First-principles data

compound, space group, system, functional, remark, result
geversite (platinum diantimonide), -, "neutral Sb self-interstitial (Sb_i), simulation box of 48 atoms", r2SCAN, -, density of states within about 0.4 eV of the Fermi level 0.231 states/eV per atom
Ge2 Pt3, No. 63, -, r2SCAN, -, density of states within about 0.4 eV of the Fermi level 0.363 states/eV per atom
Cu4 O3, No. 141, "neutral Cu vacancy (V_Cu) (2-fold site), simulation box of 28 atoms", PBE, -, density of states within about 0.4 eV of the Fermi level 0.456 states/eV per atom; spin polarisation near the Fermi level 5.19 %; largest spin moment on one atom 0.414 μB
G-phase Zr6Co7Al16, -, "neutral Zr antisite on the Co site (Zr_Co) (site 1 of 2), simulation box of 29 atoms", LDA, -, density of states within about 0.4 eV of the Fermi level 0.798 states/eV per atom; largest spin moment on one atom 0.000 μB
Al1 As1 Mn2, No. 4, "Si replacing Al (Si_Al), 25% Si doping", PBE, "doubtful: the average over energy may be far from the value at the Fermi level itself, and can even change the other way", density of states within about 0.4 eV of the Fermi level 0.669 states/eV per atom; spin polarisation near the Fermi level -16.09 %
Ag1 Au2 Pd1 Pt2, No. 38, -, PBE, -, density of states within about 0.4 eV of the Fermi level 0.564 states/eV per atom
Hf1 N2 W1, No. 187, -, PBE, -, density of states within about 0.4 eV of the Fermi level 0.304 states/eV per atom
α-tungsten disilicide, -, -, PBE, -, density of states within about 0.4 eV of the Fermi level 0.140 states/eV per atom